PBE gives nitrogen at the oxygen position (N_O) (4-fold site) in SnSiO4 (space group Cmmm, orthorhombic) (biaxial ε∥ = +3% on (010) ≡ {110}_tet, 3.12% N) an a of 6.481 Å, a lattice constant b of 6.519 Å, a cell length c of 3.067 Å, a ⟨d⟩ from the doped site to its 4 NNs of 2.081 Å and a per-atom volume change ΔV/V0 of 0.192 %.